Calculated properties

At the HSE06 on r2SCAN geometries level, an O atom (bonded to 1 In, 1 Ga and 1 Zn; 2.76 Å from the defect) at an O vacancy (charge 0; the missing O was bonded to 2 In, 1 Ga and 1 Zn; nearest metals Ga at 1.4 Å, Zn at 1.6 Å, In at 2.5 Å, In at 2.9 Å and Ga at 3.1 Å) in reduced-density amorphous InGaZnO4 (ρ = 5.53 g cm⁻³) (remark: such values missed their lab check; a learned potential made the glass) shows a ¹⁷O quadrupole coupling constant (C_Q) of 5.79 MHz.